Simulation summary

Task: estimate the rev-vdW-DF2//r2SCAN+rVV10 result for AlCl3 adsorbed on the fluorinated wurtzite ZnO(10-10) surface with a surface F density of 11.9 nm⁻² (coverage 0.75 per nm², intact) (remark: not checked against measurements; counts from the monomer, though the vapour can be largely dimers; the surface is metastable, as it has a lower form; at best metastable, as a reacted form is lower in r2SCAN+rVV10; a bond of the surface opens).
Answer: energy of adsorption, negative when adsorption is favorable -1.62 eV

Task: estimate the ωB97M-V//PBE0-D3(BJ) result for the gas-phase reaction Sc(triaz)3 → Sc(triaz)2 + triaz (triaz: 1,3-diisopropyltriazenido) (remark: not checked against measurements; the functionals disagree widely).
Answer: BDE_298 475.1 kJ/mol, reaction Gibbs energy, ΔrG, at T = 298 K and p = 1 bar 392 kJ/mol, reaction Gibbs energy, ΔrG, at T = 500 K and p = 1 bar 333 kJ/mol and reaction Gibbs energy, ΔrG, at T = 700 K and p = 1 bar 275 kJ/mol

Task: estimate the transition-state theory on HSE06-D3(BJ)//r2SCAN+rVV10 with a ωB97M-V cluster correction result for the reaction H* + Cl* → HCl(g) (recombinative desorption) at neighbouring atoms of two dimers in one row (Si-H and Ge-Cl) on otherwise hydrogen-terminated Si(001) 2x1 surface (2.36 nm² cell) (remark: r2SCAN+rVV10 missed its lab check on barriers; a lower path may exist; the saddle may be that of another motion).
Answer: log10[k(400 °C)/s⁻¹] -6.0, log10[k(600 °C)/s⁻¹] -1.2, log10[k(800 °C)/s⁻¹] 1.7 and log10[k(1000 °C)/s⁻¹] 3.8

Q: What does r²SCAN give for Si at the coincidence interface of Cu(111) with Si-terminated 3C-SiC(111) (one solute atom per 0.72 nm², matched at 13:9 surface cells, rotated by 13.9°, SiC strained by -1.4% and -1.4%) (remark: not checked against measurements; an idealized interface, with no sites tried inside the SiC; the conductor would break within itself first)?
A: The free-surface segregation energy of a solute from a substitutional site in bulk Cu to the Cu fracture surface (negative if bound) is -0.44 eV.

Q: What does one-shot HSE06 on r2SCAN+rVV10 orbitals and geometries give for a free-standing (-111) film of 5 cation layers cut from monoclinic (P21/c) ZrO2 (with 1 NH3 taken up on each face per 44 Å² cell) (remark: not checked against measurements; sensitive to the arrangement of H)?
A: The ionisation energy change ΔIE from the bare film (bulk band-edge reference, two-face average) is -1.48 eV.

Task: estimate the PBE0-D3(BJ) result for the gas-phase reaction ZrCp2Cl2 + H2O → ZrCp2Cl(OH) + HCl (remark: not checked against measurements).
Answer: heat of reaction at 298 K (ΔH, negative if exothermic) 54.8 kJ/mol and reaction entropy ΔSr (298 K, 1 bar) 4 J/(mol K)

Q: What does scalar-relativistic MP2 give for an isolated pair of neutral Al and S atoms (lowest electronic state found, relative to the separate atoms) (remark: not checked against measurements)?
A: The two-body interaction energy at 0.9 Å separation is 81.74 eV, the two-body interaction energy at 1 Å separation is 55.64 eV, the two-body interaction energy at 1.1 Å separation is 37.63 eV, the two-body interaction energy at 1.2 Å separation is 24.36 eV, the two-body interaction energy at 1.3 Å separation is 14.54 eV and the two-body interaction energy at 1.4 Å separation is 7.516 eV.

Q: What does HSE06 give for a regular Si-O bond near the interface of SiO2 on Si0.5Ge0.5(001) strained to Si (0.6 Å into the Si0.5Ge0.5 from interface 1, total charge 0, reaction: Si-O + H2 → Si-H + H-O) (remark: one path at one site in one model; the reactants have a lower arrangement; not checked against measurements)?
A: The initial-state energy relative to the isolated neutral site and gas-phase H2 is 0.32 eV.

Q: What does scalar-relativistic ωB97M-V give for the N + Cu system (two neutral atoms in free space) (lowest electronic state found, relative to the separate atoms) (remark: not checked against measurements)?
A: The two-body interaction energy at 0.9 Å separation is 40.35 eV, the two-body interaction energy at 1 Å separation is 23.74 eV, the two-body interaction energy at 1.1 Å separation is 13.27 eV, the two-body interaction energy at 1.2 Å separation is 6.732 eV, the two-body interaction energy at 1.3 Å separation is 2.748 eV and the two-body interaction energy at 1.4 Å separation is 0.402 eV.

Task: estimate the transition-state theory on rev-vdW-DF2//r2SCAN+rVV10 (no better than guessing on published processes) result for the initial uptake of HfCl4 with no inhibitor on TiC(100) (bare) versus OH-terminated a-SiO2 at 4.1 per nm² (precursor at 10 Pa) (remark: this method missed its lab check on sticking probabilities; first steps on ideal surfaces, not a film's selectivity; one patch of a glass that a learned potential made; the slab has a lower form; this approach missed its lab check on selectivity; uptake on TiC(100) may be too high).
Answer: log₁₀ of the uptake selectivity ratio, TiC(100) over SiO2, at 150 °C 0.1, log₁₀ of the uptake selectivity ratio, TiC(100) over SiO2, at 250 °C 0.4 and log₁₀ of the uptake selectivity ratio, TiC(100) over SiO2, at 350 °C 1

Q: What does HSE06 on r2SCAN+rVV10 geometries give for non-polar orthorhombic (Pbcn) HfO2 with Mg on 3.12% of the cation sites and compensating vacancies on 1.56% of the O sites (clamped to the polar phase's (001) plane at -3% biaxial strain, in its own lowest orientation, one quasi-random Hf31MgO63 cell) (remark: not checked against measurements)?
A: The energy relative to the polar orthorhombic Pca2_1 film is -59.1 meV per formula unit.

Task: estimate the HSE06 result for a N_O center in β-Ga2O3 (charge +2, spin 1/2, on the O site with 3 Ga at a mean 1.91 Å, about C1 symmetry, nucleus: O with 3 Ga at 1.82 to 1.94 Å, 2.84 Å from the atom with the most spin).
Answer: ¹⁷O HFC principal value Aii (lowest in magnitude) -2.79 MHz, ¹⁷O A-tensor eigenvalue of intermediate magnitude -2.85 MHz, oxygen-17 hyperfine interaction tensor eigenvalue farthest from zero -13.0 MHz and core contribution to the ¹⁷O Fermi contact term 2.49 MHz

Q: What does r2SCAN ΔSCF on r2SCAN+rVV10 geometries give for a Y atom (bonded to 15 C, and to O of the surface) of intact adsorbed YCp3 on SiO2(101) (α-cristobalite, single SiOH: 4.9 nm⁻²) (coverage 0.61 per nm²) (remark: its lab check passed, but had no case like this; its calibration, in a metal, may not carry over; less sure for a transition metal in a compound)?
A: The Y 3d5/2 BE (vs. E_vac of the adsorbate-free surface, one-point calibration to experiment) is 162.14 eV.

Task: estimate the GGA-PBEsol result for polar orthorhombic (Pca21) ZrO2 with N on 6.25% of the anion sites and compensating vacancies on 3.12% of the O sites (stress-free, Zr32O58N4 cell, single domain, axis 1 the long one and 3 along the polarization as counted from fluorite) (remark: not checked against measurements; the polar phase is strongly distorted; a more distorted form of the stress-free polar phase is lower).
Answer: elastic constant C11 348 GPa, elastic constant C22 404 GPa, elastic constant C33 397 GPa, elastic constant C23 138 GPa, elastic constant C13 111 GPa and elastic constant C12 140 GPa

Task: estimate the B2GP-PLYP-D3(BJ)//ωB97X-D3(BJ) result for the gas-phase dissociative ionization e⁻ + CoCp(CO)(PH3) → CoCp(CO) + PH3⁺ + 2 e⁻ (remark: not checked against measurements; the double hybrid and the other functionals disagree).
Answer: 0 K thermochemical threshold energy 11.75 eV

Task: estimate the r2SCAN with semicore states result for an O atom (bonded to 2 In and 2 Zn at 2.00 to 2.19 Å) in amorphous In-Zn oxide (In:Zn = 2:1) (defect-free, quenched sample 1) (remark: such values missed their lab check; a learned potential made the glass).
Answer: ¹⁷O quadrupolar coupling constant C_Q -2.69 MHz

Q: What does r²SCAN give for an In atom (bonded to 6 O; 3.25 Å from the defect) at an O vacancy (charge 0; the missing O was bonded to 1 In and 2 Zn; nearest metals Zn at 1.4 Å, In at 1.7 Å, Zn at 1.8 Å, In at 3.2 Å and Zn at 3.5 Å) in InGaZnO4 quenched into the amorphous state at 270 K ps⁻¹ (remark: not checked against measurements; a learned potential made the glass; the structure isn't a minimum in HSE06; with the core hole its sign may differ)?
A: The initial-state chemical shift of the In 1s binding energy from its mean in the defect-free film is 0.34 eV and the initial-state In 1s core-level binding energy shift relative to the same atom in the defect-free structure is -0.20 eV.

Task: estimate the ωB97M-V//ωB97X-D3(BJ) result for the gas-phase dissociation IrMeCl2 → IrMeCl + Cl (remark: not checked against measurements; a ground state's spin is unsure).
Answer: ΔE_diss(0 K) 3.56 eV

Q: What does r2SCAN + T-matrix and Boltzmann transport give for a Sb_C center in diamond (C) (neutral, 1 unpaired electron, 1e20 defects/cm³) (remark: this method missed its lab check; leaves out scattering by the defect's spin or reorientation; rough, as its electronic state depends on the k-points; the force constants are rough; sensitive to a small gap between the defect's levels)?
A: The average phonon-defect scattering rate at 4 THz due to the mass difference only is 6.7 ns⁻¹, the average phonon-defect scattering rate at 6 THz due to the mass difference only is 130 ns⁻¹, the average phonon-defect scattering rate at 8 THz due to the mass difference only is 890 ns⁻¹, the average phonon-defect scattering rate at 12 THz due to the mass difference only is 100 ns⁻¹, the average phonon-defect scattering rate at 16 THz due to the mass difference only is 60 ns⁻¹ and the average phonon-defect scattering rate at 24 THz due to the mass difference only is 76 ns⁻¹.

Q: What does optB88-vdW//rev-vdW-DF2 give for CH2CN surface species on a TaSi2(10-12) slab with silicon termination (remark: the same calculation in rev-vdW-DF2 missed its lab check)?
A: The formation energy E_f with respect to gaseous CH4, NH3 and H2 is 2.33 eV.

Task: estimate the r2SCAN+rVV10 on rescaled rev-vdW-DF2 geometries result for zirconium incorporated at one Al lattice site 4.7 Å beneath the Al-terminated (001) surface of CuAl2 (θ) (remark: the same calculation in rev-vdW-DF2 missed its lab check on pure metals).
Answer: ΔE_sub (Zr from Zr(s), Al to Al(s)) -0.63 eV

Q: What does ωB97M-V//ωB97X-D3(BJ) give for the electron-induced heterolytic cleavage SnOBr → SnO⁺ + Br⁻ in the gas phase (remark: not checked against measurements)?
A: The 0 K thermochemical threshold energy is 7.60 eV.

Task: estimate the r²SCAN result for a recoiling O atom in MgO (space group Fm-3m, no. 225) (bonded to 6 Mg, 184-atom cell at 0 K, kicked about 3° off [110], 44° from pointing at a bonded neighbour, on a line that passes 0.2 Å from the O atom 3.0 Å ahead, one trajectory after a recoil of 20.6 eV) (remark: not checked against measurements).
Answer: E_stored (relaxed defect configuration) 10.06 eV

Task: estimate the HISS + transition-state theory with a kT/h prefactor result for an O vacancy near the interface of amorphous HfO2 on amorphous SiO2 (0.3 Å into the amorphous HfO2 from interface 1, total charge 0, reaction: the O vacancy + H2 → 2 H on its cations) (remark: one path at one site in one model; the H2 is bound to the site; not checked against measurements).
Answer: base-10 logarithm of the reverse rate constant (s⁻¹) including zero-point energy at 125 °C -6.3 and base-10 logarithm of the reverse rate constant (s⁻¹) including zero-point energy at 400 °C 1.8

Task: estimate the DLPNO-CCSD(T)/CBS//B3LYP-D4 plus ωB97M-V/SMD solvation result for HF-mediated In–P bond scission in the InP model cluster In(OH)2(H2O)-PH2 in water (3 further explicit waters, etchant at 1 mol/L, a path on which the metal first binds the new group) (remark: this method missed its lab check; no saddle was found, so a constrained structure stands in for it; includes the metal's uptake of water; the metal may hold too few waters).
Answer: free energy of the second transition state (formation of the In–F bond) relative to the isolated reactants at 25 °C 47.2 kJ/mol

Q: What does LDA give for a perovskite (SrTiO3)_8 cell with Zn occupying 1 and Ta occupying 2 of the Ti positions (lowest arrangement found, stress-free, space group P1, pseudocubic axes a ≤ b ≤ c) (remark: the same calculation in PBEsol on the r2SCAN+rVV10 structure missed its lab check; its symmetry isn't settled)?
A: The electronic contribution to the permittivity along a is 5.64, the high-frequency dielectric constant along b is 5.64 and the cc component of the high-frequency dielectric tensor ε∞ is 5.60.

Q: What does PBE0-D3(BJ)//ωB97X-D3(BJ) give for the post-reaction complex of the ligand exchange MoO2Br2 + Zn(C2H5)2 → MoO2(C2H5)Br + Zn(C2H5)Br in the gas phase (singlet) (remark: not checked against measurements)?
A: The ΔH(298 K) relative to separated reactants is -103.2 kJ/mol.

Task: estimate the DD-RSH-CAM result for Rh on Ga's site in zinc-blende GaAs (space group F-43m) (remark: unreliable, as a larger cell changes the relaxation energy greatly).
Answer: mean phonon energy of the q → q − 1 electron-capture transition with q = +1 17 meV

Task: estimate the HSE06 on r2SCAN geometries result for a Zn atom (neighbours O at 1.94, 1.94 and 1.97 Å; nearest metal Ga at 2.62 Å; 5.56 Å from the defect) at an O vacancy holding one H (charge 0; as H on metal; the missing O was bonded to 2 Ga and 2 Zn; nearest metals Zn at 1.8 Å, Zn at 2.2 Å, Ga at 2.7 Å, Ga at 3.1 Å and Ga at 3.4 Å) in amorphous InGaZnO_x (In/Ga/Zn molar ratio 1/3/6) (remark: not checked against measurements; a learned potential made the glass; the isotropic part lacks core polarization; this form is never the stable one in HSE06).
Answer: contact hyperfine coupling to the Zn-67 nucleus 130 MHz, principal value of A(⁶⁷Zn) with the smallest magnitude 119 MHz, principal ⁶⁷Zn HFCC (middle in magnitude) 127 MHz and principal value of A(⁶⁷Zn) with the largest magnitude 145 MHz

Q: What does r2SCAN+rVV10 give for a free-standing (0001)-cut membrane of corundum-structured Al2O3 (R-3c) comprising 8 cationic layers (indexed on a 4.8 × 4.8 × 13.0 Å cell, with 1 HF taken up on each face per 20 Å² cell) (remark: not checked against measurements)?
A: The out-of-plane distance between metal-ion layers 1 and 2, numbered from each free surface and averaged over the two is 1.986 Å, the out-of-plane distance between metal-ion layers 2 and 3, numbered from each free surface and averaged over the two is 2.212 Å, the out-of-plane distance between metal-ion layers 3 and 4, numbered from each free surface and averaged over the two is 2.157 Å and the out-of-plane distance between metal-ion layers 4 and 5, numbered from each free surface and averaged over the two is 2.156 Å.

Q: What does r2SCAN + transition-state theory with a kT/h prefactor give for an undercoordinated C atom with three Si neighbours near the interface of 4H-SiC/SiO2 on the polar faces of the 4H-SiC (0.8 Å into the 4H-SiC from interface 2, the C face, (000-1), of 4H-SiC against SiO2, total charge 0, reaction: C-H + H2O → C-OH + H2) (remark: one path at one site in one model; not checked against measurements)?
A: The base-10 logarithm of the reverse rate constant (s⁻¹) including zero-point energy at 125 °C is -34.9 and the base-10 logarithm of the reverse rate constant (s⁻¹) including zero-point energy at 400 °C is -15.1.

Task: estimate the r2SCAN+rVV10 result for the reaction Si-N + H2 → Si-H + H-N of one molecule with one Si-N bond in non-crystalline Si3N4 (at one 1.66 Å bond picked for a low transition state and for a low product, with the attacked Si bonded to 4 N, and the leaving N to 2 Si at an angle of 113° to the bond, with the molecule beside it, before it reacts) (remark: a learned potential made the glass).
Answer: net atomic charge on the attacked Si (Bader) 3.06 e, net atomic charge of the leaving N from Bader analysis -2.18 e, net atomic charge of the molecule's attacking H from Bader analysis -0.25 e and net Bader charge on the transferring H 0.18 e